First-principles data

1. BaSr3Ni2 (C2/m): r2SCAN+rVV10 states at the Fermi level per eV per atom of its element (Ba 5d) 0.79, states at the Fermi level per eV per atom of its element (Sr 4d) 0.55, states at the Fermi level per eV per atom of its element (Ni 3d) 0.49
2. RhIr(BO3)2 (R-3): r²SCAN distance to the next valence band 0.06 eV